DFT results

adsorbed Al(CH3)2I on Mo(321) | rev-vdW-DF2 (remark: this method missed its lab check on binding energies; some starts fell apart, so it may be short-lived) | harmonic ΔG_ads at 200 °C, 10 Pa -1.69 eV | harmonic ΔG_ads at 300 °C, 10 Pa -1.39 eV | harmonic ΔG_ads at 400 °C, 10 Pa -1.10 eV